First-principles data

Compound  Symmetry  Case  experiment  Functional  Result
SnSi<sub>5</sub>N<sub>8</sub>  I-4  -  -  DFT (LDA)  ΔE<sub>f</sub> -1.05 eV per atom
B4NP2As  Pmm2  -  -  DFT-PBEsol  G<sub>H</sub> 145.7 GPa; Hill Young's modulus E<sub>H</sub> 345.9 GPa; ν<sub>VRH</sub> 0.187; Vickers hardness (empirical model) 21.99 GPa; polycrystalline longitudinal sound velocity 9.938 km/s
Sr<sub>2</sub>PtCu  P6<sub>3</sub>/mmc  (0001) biaxial strain, ε = +1.5%  -  DFT-HSE06  calculated band gap E<sub>g</sub> 0.00 eV
distrontium iridium tetroxide  P4/mmm  (100) biaxial strain, ε = -1%  unstrained Sr2IrO4 (I41/acd): saturation moment per atom = 0.02 μB (weak ferromagnetic moment from spin canting, approximate)  HLE16  magnetic moment 0.00 μB per atom
Fe<sub>2</sub>PtMn<sub>3</sub>Ni<sub>2</sub>  R3m  -  -  PET-OMat-S (machine-learned potential)  average volume per atom 11.9 Å^3/atom
Rb<sub>2</sub>AgLuF<sub>6</sub>  Fm-3m  -  -  PET-MAD-S 1.6 (machine-learned potential)  lowest Γ-point phonon frequency excluding acoustic modes (imaginary reported as negative) -74.74 cm-1
NbNi2  P63/mmc  -  -  DFT-PBEsol  near-Fermi-level density of states (DOS, window half-width ≈ 0.4 eV) 1.333 states/eV per atom
Ti2TaVGe2  Immm  -  -  MACE-MPA-0 (machine-learned potential)  ΔE<sub>f</sub> -0.52 eV per atom
Y<sub>6</sub>AsBi<sub>3</sub>Sb<sub>2</sub>  C2  -  -  MS2  near-Fermi-level density of states (DOS, window half-width ≈ 0.4 eV) 0.165 states/eV per atom
Cd<sub>3</sub>STe<sub>2</sub>  Imm2  keeping the Hg<sub>3</sub>STe<sub>2</sub> lattice  -  PET-OMat-S (machine-learned potential)  G<sub>H</sub> 14.96 GPa; Hill Young's modulus E<sub>H</sub> 39.31 GPa; ν<sub>VRH</sub> 0.314; polycrystalline longitudinal sound velocity 3.262 km/s; polycrystalline transverse sound velocity 1.699 km/s; elastic Debye temperature θ<sub>D</sub> 175.8 K
Ag<sub>8</sub>InSn<sub>2</sub>  C2/m  -  -  HSE03  average volume per atom 19.4 Å^3/atom
LaAgSbF  P4/nmm  -2% uniaxial strain along [001]  -  DFT-PBEsol  near-Fermi-level density of states (DOS, window half-width ≈ 0.2 eV) 0.035 states/eV per atom; strain energy 1.184 meV atom⁻¹; longitudinal stress in uniaxial tension (+) or compression (−) -0.818 GPa